Calculated properties

[r²SCAN+rVV10] La3MgAlS7 (space group P63), (11-20) surface (remark: about 1.6 eV more on a face of like energy): CBM depth below vacuum (semi-local functional) = 1.85 eV, E_vac − E_VBM (semilocal DFT) = 4.56 eV